compound	symmetry	system	functional	remark	quadrupole coupling eQVzz/h of ²⁷Al [MHz]	net spin on the atom (in its Voronoi cell) [electrons]
wurtzite AlN	P6_3mc	O_N-Ge_Al, charge +1, spin 1/2, about Cs symmetry, nucleus: Al with 1 O at 1.83 Å and 3 N at 1.86 to 1.89 Å, 3.29 Å from the atom with the most spin, mean of 2 alike	PBEsol on HSE06 geometries	this charge is never the stable one	7.30	0.007